Simulation summary

Within DD-RSH-CAM, Nb_Mg in MgZn₃Se₄ (P4̄3m, cubic) (an ordered alloy) is found to have an emission FWHM at 300 K for electron capture in charge state +2 of 0.35 eV.